DFT results

## tetragonal MgNaAs [P4/nmm, #129], under uniaxial strain of -1.5% in the [100] direction
DFT (LDA) results
E_strain: 1.277 meV/atom
uniaxial stress σ (positive in tension): -1.254 GPa

## trigonal Sn4Ge2SeTe5 [P3m1, #156], (0001) plane strained biaxially by +3%
SevenNet-0 (machine-learned potential) results
E_strain: 6.883 meV/atom
average of the two in-plane principal stresses (tension taken as positive): 1.115 GPa

## hexagonal Pb2W [P6_222, #180], (0001) plane strained biaxially by -2%
PET-MAD-S 1.6 (machine-learned potential) results
E_strain: 9.987 meV/atom
average of the two in-plane principal stresses (tension taken as positive): -3.801 GPa

## trigonal MoZrCN [P3m1, #156], sheared by +3% between the [0001] and [11-20] axes
MACE-MPA-0 (machine-learned potential) results
E_strain: 2.618 meV/atom
shear stress σ_s: 2.361 GPa

## tetragonal SnSi2Ge3 [I-4m2, #119], (001) plane strained biaxially by -3%
PET-OMAD-S (machine-learned potential) results
E_strain: 13.69 meV/atom
average of the two in-plane principal stresses (tension taken as positive): -3.263 GPa

## wolframite-type NbScO4 [P2/c, #13], +2% (001) biaxial strain, out-of-plane dimension fixed
DFT (r2SCAN) results
E_strain: 10.77 meV/atom
average of the two in-plane principal stresses (tension taken as positive): 7.593 GPa

## trigonal ordered Si0.5Ge0.25Sn0.25 [P3m1, #156], (0001) plane strained biaxially by +1.5%
GFN1-xTB (tight binding) results
E_strain: 4.188 meV/atom
average of the two in-plane principal stresses (tension taken as positive): 1.772 GPa

## tetragonal ordered Sc0.5In0.5N [P4/mmm, #123], +1% strain along the [001] axis, no transverse cell relaxation
DFT (r2SCAN) results
E_strain: 0.969 meV/atom
uniaxial stress σ (positive in tension): 2.990 GPa

## trigonal Mg3Sb2 [P-3m1, #164], -3% (10-10) biaxial strain, out-of-plane dimension fixed
SevenNet-0+D3(BJ) (machine-learned potential) results
E_strain: 14.91 meV/atom
average of the two in-plane principal stresses (tension taken as positive): -3.394 GPa

## monoclinic GeSiN2O [Cm, #8], (001) plane strained biaxially by +3%
DFT-PBE results
remark: doubtful
E_strain: 20.22 meV/atom

## Fe2GeS2Se [Pc], -2.4% uniaxial strain along [001], other dimensions held
DFT-PBEsol results
E_strain: 8.530 meV/atom
uniaxial stress σ (positive in tension): -8.170 GPa

## orthorhombic PdRuGe2 [Pmn2_1, #31], (100) plane strained biaxially by -0.75%
DFT (r2SCAN) results
E_strain: 1.724 meV/atom
average of the two in-plane principal stresses (tension taken as positive): -2.410 GPa